First-principles data

crystal & space group & case & functional & remark & result \\
\hline
ZrPdAuAl & P6$_3$mc & Au-197 Moessbauer spectrometry & r²SCAN & - & quadrupole splitting ΔE$_Q$ of Au -0.07 mm/s; principal EFG component V$_{zz}$ at the Au site -0.70 ×10²¹ V/m²; electric field gradient asymmetry η at the gold nucleus 0.00 \\
SrCuAs & P6$_3$/mmc & Cu interstitial (Cu$_{\mathrm{i}}$) & DD-RSH-CAM & further charges may be stable & (1+/1-) transition level above the valence band 0.34 eV; (1+/1-) transition level below the conduction band 0.31 eV \\
Sr4Ca5Mg2 & P2/m & - & r²SCAN & - & Drude plasma energy ħΩ_p 1.58 eV; root-mean-square Fermi velocity 2.49 ×10⁵ m/s; ρ$_0$ × λ 54.4 ×10⁻¹⁶ Ω m²; lowest plasma frequency ω$_p$ 1.18 eV; largest principal value of ω$_p$ 1.89 eV; electrical resistivity times electron mean free path (ρ·λ) for transport along the best axis 38.9 ×10⁻¹⁶ Ω m² \\
Ba$_2$MgAg & R3m & - & r2SCAN+rVV10 & - & ΔE$_{hull}$ 55 meV per atom; atomization energy per atom 2.46 eV per atom; N(E$_F$) 0.87 per eV per atom; bare linear specific-heat coefficient γ$_b$ 8.16 mJ/(mol K²); mass per unit volume 3.93 g/cc \\
SrLaAuTe$_3$ & P2$_1$/m & - & r2SCAN+rVV10 & - & principal EFG component V$_{zz}$ at the Au site 7.43 ×10²¹ V/m²; electric field gradient asymmetry η at the gold nucleus 0.12; magnitude of C$_Q$(Au) 98.2 MHz; highest zero-field quadrupole resonance frequency of the Au nuclei 49.2 MHz \\
Ba$_{0.75}$Sr$_{2.25}$GeO & Pnma & statistically disordered mixed crystal & HSE06 & - & calculated band gap 0.6 eV \\
MgH$_4$C$_4$O$_6$ & C2/c & p-type conduction & r2SCAN with spin–orbit coupling & The holes are so heavy that they may hop rather than move in bands, which the calculation assumes & maximum S²σ/τ at 600 K 9.2 ×10¹⁰ W/(m K² s); maximum S²σ/τ at 900 K 8.0 ×10¹⁰ W/(m K² s) \\
RhPd$_2$Pt & P4/mmm & - & r2SCAN with spin–orbit coupling & - & magnetocrystalline anisotropy K 4.90 MJ/m³; magnetic anisotropy energy (MAE) 1.8 meV per magnetic atom; magnetocrystalline anisotropy field μ₀H_A 27 T; magnetic hardness parameter 5.46; theoretical (BH)_max 41 kJ/m³ \\
Bi$_6$WO$_{12}$ & R$\bar{3}$ & W antisite on the Bi site (WBi), in the growth that favours it most & r2SCAN+rVV10 with HSE06 band edges & further charges may be stable & energy of formation for net charge +3 with the electron chemical potential at the VBM -4.02 eV; energy of formation for net charge +1 with the electron chemical potential at the VBM 0.29 eV \\
Hf$_3$Au$_4$Ge$_2$ & P$\bar{6}$2m & - & r²SCAN & - & principal EFG component V$_{zz}$ at the Hf site -8.01 ×10²¹ V/m²; magnitude of C$_Q$(Hf) 652 MHz; highest zero-field quadrupole resonance frequency of the Hf nuclei 140 MHz \\
Mg$_2$NiIrAs$_2$ & Ibam & - & r²SCAN & - & principal EFG component V$_{zz}$ at the Ir site -5.68 ×10²¹ V/m²; electric field gradient asymmetry η at the iridium nucleus 0.21; magnitude of C$_Q$(Ir) 112 MHz; highest zero-field quadrupole resonance frequency of the Ir nuclei 56.5 MHz \\
VCuSb & I4/mmm & - & r²SCAN & The state that began with all its spins parallel has lost its moments, and lies 64 meV per spin above this order in r2SCAN, which is far less than parallel spins do in the model. So its spins don't follow the model, and none of these values can be relied on & lowest spin-wave speed c$_{min}$ 58 km s⁻¹ \\
disodium cyanamide (Na$_2$CN$_2$) & C2/m & at 300 K & r²SCAN & - & κ$_L$,a 7.1 W m⁻¹ K⁻¹; κ$_L$ along b 7.1 W m⁻¹ K⁻¹; κ$_L$ along c 5.4 W m⁻¹ K⁻¹ \\
SnAs$_4$Se$_7$ & P$\bar{3}$m1 & p-type conduction & r2SCAN with spin–orbit coupling & The undoped crystal's own electrons and holes change the coefficient by 10 μV/K or more up to 10¹⁸ per cm³ at 300 K, up to 10¹⁹ at 600 K and up to 10²⁰ at 900 K, and the second set's often at heavier doping and lower temperature too. Those values, of which some even have their sign reversed, hang on the gap, and on giving electrons and holes the same relaxation time. r2SCAN usually makes a gap too narrow. HSE06 gives these bands a gap of 0.42 eV & Seebeck coefficient S at T = 600 K and doping concentration 1e+18 cm⁻³ -30 μV K⁻¹ \\
rhombohedral lanthanum aluminate & R$\bar{3}$c & F–Sr complex (FO–SrLa) & HSE06 & - & E$_{bind}$ for Fermi energy at the valence band edge (positive means attraction) 0.03 eV; E$_{bind}$ for Fermi energy at mid-gap (positive means attraction) 0.27 eV; E$_{bind}$ for Fermi energy at the conduction band edge (positive means attraction) 0.27 eV \\
Be2TeSe & I-42d & - & r²SCAN & signs depend on the cell's orientation & lattice-mediated part of the Pockels coefficient r$_{63}$ -0.82 pm/V; lattice-mediated part of the Pockels coefficient r$_{41}$ -0.80 pm/V \\
FeZn2Al & I4/mmm & - & r2SCAN with spin–orbit coupling & - & m$_{orb}$(Fe) for M ∥ c 0.042 Bohr magnetons; m$_{orb}$(Al) for M ∥ c -0.004 Bohr magnetons; iron orbital moment m$_{orb}$ for S ∥ a 0.050 Bohr magnetons; aluminum orbital moment m$_{orb}$ for S ∥ a -0.001 Bohr magnetons \\
Fr$_2$YbAgF$_6$ & Fm$\bar{3}$m & - & r²SCAN & - & mean net atomic charge of Fr from Bader analysis 0.93 e; mean net atomic charge of Ag from Bader analysis 0.80 e; mean net atomic charge of Yb from Bader analysis 2.27 e; mean net atomic charge of F from Bader analysis -0.82 e \\
orthorhombic-I hafnium oxide & - & substitutional Ni on the Hf site (NiHf), in the growth that favours it most & r2SCAN with HSE06 band edges & further charges may be stable & energy of formation for net charge -2 with the electron chemical potential at the VBM 6.48 eV; energy of formation for net charge -3 with the electron chemical potential at the VBM 11.79 eV; energy of formation for net charge -4 with the electron chemical potential at the VBM 16.99 eV \\
CoMnV$_4$O$_{12}$ & P1 & - & r2SCAN+U & - & Co root mean square displacement (1D RMSD) at 0 K 0.044 Å; Mn root mean square displacement (1D RMSD) at 0 K 0.045 Å; V root mean square displacement (1D RMSD) at 0 K 0.042 Å; O root mean square displacement (1D RMSD) at 0 K 0.065 Å \\
SiGe with an a-TiO$_2$ overlayer & - & - & r2SCAN with hybrid band edges & a learned potential made the glass; this method failed its lab check & conduction-edge offset (barrier for electrons) 0.587 eV \\
Mg$_2$Ni$_3$IrSi$_4$ & P$\bar{4}$m2 & Ir-193 Moessbauer spectrometry & r²SCAN & - & quadrupole splitting ΔE$_Q$ of Ir 1.30 mm/s; principal EFG component V$_{zz}$ at the Ir site 8.44 ×10²¹ V/m²; electric field gradient asymmetry η at the iridium nucleus 0.00 \\
CsCdAuSe$_2$ & Cmme & Au-197 Moessbauer spectrometry & r2SCAN+rVV10 & - & quadrupole splitting ΔE$_Q$ of Au -5.22 mm/s; principal EFG component V$_{zz}$ at the Au site -47.7 ×10²¹ V/m²; electric field gradient asymmetry η at the gold nucleus 0.43 \\
Mg$_2$ZnO$_3$ & Cmc2$_1$ & substitutional vanadium on the Mg site & r2SCAN with HSE06 band edges & further charges may be stable & (3+/2+) triple donor level above the valence band 1.16 eV; (3+/2+) triple donor level below the conduction band 3.14 eV; (2+/1+) double donor level above the valence band 2.11 eV; (2+/1+) double donor level below the conduction band 2.18 eV \\
SrPtZn$_4$ & P$\bar{6}$m2 & - & r²SCAN & - & principal EFG component V$_{zz}$ at the Pt site -6.31 ×10²¹ V/m²; electric field gradient asymmetry η at the platinum nucleus 0.00 \\
PbMnInCl$_5$ & C2/c & - & r2SCAN with spin–orbit coupling & - & Mn orbital magnetic moment (spin quantization axis along [1 0 0.08]) 0.005 Bohr magnetons; Mn orbital moment for magnetization along the b axis 0.005 Bohr magnetons \\
Ba$_2$AuGa$_4$Al$_3$ & P$\bar{4}$m2 & Au-197 Moessbauer spectrometry & r²SCAN & - & quadrupole splitting ΔE$_Q$ of Au -0.59 mm/s; principal EFG component V$_{zz}$ at the Au site -5.52 ×10²¹ V/m²; electric field gradient asymmetry η at the gold nucleus 0.00 \\
K$_4$Fe$_2$O$_5$ & P2$_1$/c & - & r2SCAN with spin–orbit coupling & - & Fe orbital magnetic moment (spin quantization axis along [−0.78 0 1]) 0.017 Bohr magnetons; Fe orbital moment for magnetization along the b axis 0.017 Bohr magnetons \\
Ag2US3 & C2/m, No. 12 & - & r²SCAN & - & calculated band gap with SOC 0.24 eV \\
Ru$_5$PtGa$_6$ & Immm & - & r²SCAN & - & principal EFG component V$_{zz}$ at the Pt site -5.66 ×10²¹ V/m²; electric field gradient asymmetry η at the platinum nucleus 1 \\
La2AuSi2 & C2/m & 197Au Mössbauer spectrum & r²SCAN & - & quadrupole splitting ΔE$_Q$ of Au 3.65 mm/s; principal EFG component V$_{zz}$ at the Au site 34.3 ×10²¹ V/m²; electric field gradient asymmetry η at the gold nucleus 0.14 \\
TaP(001)/Ge(111) & - & - & r2SCAN+rVV10 with HSE06 band edges & this method failed a lab check: a barrier's change between two metals on one substrate & Schottky barrier height for electrons 0.78 eV; Schottky barrier height for holes -0.11 eV \\